| compound | space group | system | functional | remark | energy of formation [eV per atom] |
|---|---|---|---|---|---|
| ordered NiSe0.5Te0.5 | P-6m2 | - | PET-OMat-S (machine-learned potential) | - | -0.19 |
| HfVAl2Sb2 | F222 | - | DFT (PBEsol) | - | -0.18 |
| Sr2Pd4As2SbP | P4mm | 2 + 2 superlattice | DFT (PBE) | - | -0.76 |
| ScAg2Mg | Fm-3m | - | DFT (PBE) | doubtful: it includes the strain energy of another functional's geometry | -0.29 |
| PdFeCoNi | Pmmm | - | DFT (PBE) | - | -0.03 |
| Y2TaNbO8 | P1 | superlattice with a 2 + 2 repeat | DFT (PBE) | - | -3.14 |
| MoReS2TeSe | Pm | superlattice with a 2 + 2 repeat | PBE+D3(BJ) | - | -0.45 |
| Zn4S2TeSe | P-4m2 | 1 + 1 superlattice | LAK | doubtful: it includes the strain energy of another functional's geometry | -0.87 |
| BFO | R3c | - | DFT (PBEsol) | not the ground state | -1.26 |
| Ni2Pt2GeSi3 | Pm | superlattice with a 2 + 2 repeat | MACE-MPA-0 (machine-learned potential) | - | -0.54 |
| GaAlCO | P3m1 | - | DFT (PBEsol) | - | -0.76 |
| ZnSnO2 | P4mm | 3 + 3 superlattice | PBE+D3(BJ) | - | -1.18 |
| Ti4Si2PbGe | Pmmm | superlattice with a 1 + 1 repeat | DFT-LDA | doubtful: the cell's symmetry or starting geometry may have kept it from a lower structure | -0.34 |
| FeMoCo3Pt3 | P-4m2 | superlattice with a 1 + 1 repeat | DFT (PBE) | - | -0.12 |
| KLaHf2O6 | P4/mmm | - | DFT (PBEsol) | - | -3.40 |
| Co2Ni2Si3Ge | Pm | superlattice with a 1 + 1 repeat | SevenNet-l3i5 (machine-learned potential) | - | -0.46 |
| Ta2Nb2AsP3 | Cm | superlattice with a 1 + 1 repeat | DFT (PBEsol) | doubtful: it includes the strain energy of another functional's geometry | -0.96 |
| half-Heusler MgCuSn | - | - | r2SCAN meta-GGA | - | -0.19 |
| YAl2SiGe | P3m1 | 1 + 1 superlattice | DFT (PBE) | - | -0.41 |
| MnFeW2Si4 | Pmm2 | superlattice with a 1 + 1 repeat | RPBE | doubtful: it includes the strain energy of another functional's geometry | -0.03 |
| NiPdGe2 | Pmn21 | superlattice with a 2 + 2 repeat | vdW-DF-cx | - | -0.41 |
| NaLiSb2Se4 | Pmm2 | superlattice with a 3 + 3 repeat | DFT (PBE) | - | -0.61 |
| ZrSnS2Se2 | P2221 | 2 + 2 superlattice | DFT-LDA | doubtful: it includes the strain energy of another functional's geometry | -0.69 |
| antiperovskite lithium oxide bromide | - | - | DFT-LDA | doubtful: it includes the strain energy of another functional's geometry | -1.96 |
| NbMoCSi | P3m1 | - | r2SCAN meta-GGA | - | -0.21 |
| Al3P2As | Cm | - | PBEsol+D3 | - | -0.52 |
| Sb4S2TeSeI4 | Pm | superlattice with a 2 + 2 repeat | PBE+D3(BJ) | - | -0.47 |
| ordered Mg0.25Cd0.75Se | P-43m | - | DFT (PBE) | - | -0.78 |
| ordered Hf0.5Ti0.5C | C2/m | - | WC | - | -0.98 |
| chalcopyrite magnesium germanium diarsenide | - | - | r2SCAN meta-GGA | - | -0.37 |
| lithium tellurite | Cc | - | r2SCAN meta-GGA | doubtful: it includes the strain energy of another functional's geometry | -1.70 |
| PtTeSe | P3m1 | - | DFT-LDA | doubtful: it includes the strain energy of another functional's geometry | -0.42 |